Calculated properties

the reaction HI* + Br* → HBr* + I* on Mo(110) by RPBE//rev-vdW-DF2 => barrier height from the separately adsorbed reactants 0.24 eV
conversion of SiH₄* and Cl* into SiH₃* and HCl* over the silicon-terminated (101̄1) facet of hexagonal MoSi₂ by rev-vdW-DF2 (remark: this method missed its lab check) => barrier height from the separately adsorbed reactants 1.73 eV
CH₃C(C)CHC(CH)CH₃* + O* → CH₃C(C)CHC(C)CH₃* + OH* on Ru(0001) by optB88-vdW//rev-vdW-DF2 (remark: the same calculation in rev-vdW-DF2 missed its lab check) => barrier height from the separately adsorbed reactants 1.43 eV
formation of NH₂* and OH* from NH₃* and O* on Ni-terminated δ-Ni₂Si(100), axes chosen so that b < a < c by optB88-vdW//rev-vdW-DF2 (remark: the same calculation in rev-vdW-DF2 missed its lab check) => barrier height from the separately adsorbed reactants 0.68 eV
reaction Ir(EtCp)* + O* → Ir(cyclo[C(CHCH3)CHCHCHCH])* + OH* on Ir(111) by r2SCAN+rVV10//rev-vdW-DF2 (remark: the same calculation in rev-vdW-DF2 missed its lab check) => barrier height from the separately adsorbed reactants 1.27 eV
reaction Ti(N(CH3)2)2Cl2* + Al(N(CH3)2)2* → Al(N(CH3)2)2Cl* + Ti(N(CH3)2)2Cl* on Al-terminated γ-TiAl(110) by r2SCAN+rVV10//rev-vdW-DF2 (remark: the same calculation in rev-vdW-DF2 missed its lab check; the energy of spin polarization is rev-vdW-DF2's; close to its periodic image, so may depend on the cell's size; a lower minimum lies just before the saddle; the slab's lower magnetic state isn't used) => barrier height from the separately adsorbed reactants 0.61 eV
the reaction Sc(N(CH3)2)3* + H* → Sc(N(CH3)2)2* + HN(CH3)2* on Al/Sc-terminated Al3Sc(111) by rev-vdW-DF2 (remark: this method missed its lab check; the saddle is only one stage's, and another may be higher; DFT didn't follow the whole path) => barrier height from the separately adsorbed reactants 1.01 eV
elementary step H₂* + I* → HI* + H* on Al₃Ti(110) with Al termination by r2SCAN+rVV10//rev-vdW-DF2 (remark: the same calculation in rev-vdW-DF2 missed its lab check) => barrier height from the separately adsorbed reactants 1.51 eV
reaction Rh(acac)(cod)* + O* → Rh(cod)* + CH3C(O)2CHC(CH3)O* on Rh(111), acac: acetylacetonate, cod: 1,5-cyclooctadiene by optB88-vdW//rev-vdW-DF2 (remark: the same calculation in rev-vdW-DF2 missed its lab check; the saddle is only one stage's, and another may be higher; DFT didn't follow the whole path) => barrier height from the separately adsorbed reactants 1.22 eV
reaction TaNI* + H* → TaN* + HI* on N-terminated ε-TaN(10-11) by rev-vdW-DF2 (remark: this method missed its lab check; only an estimate, as no saddle converged) => barrier height from the separately adsorbed reactants 2.65 eV
the reaction Rh(C2H4)2(Cp)* + H* → Rh(C2H4)2* + CpH* on Si-terminated MnP-type RhSi(011) (axes b < a < c) by RPBE//rev-vdW-DF2 (remark: DFT didn't follow the whole path) => barrier height from the separately adsorbed reactants 1.27 eV
surface reaction TaCl₅* + AlH₃* ⟶ AlH₃Cl* + TaCl₄* on the Al-terminated Al₃Ta(110) slab by RPBE//rev-vdW-DF2 => barrier height from the separately adsorbed reactants 0.65 eV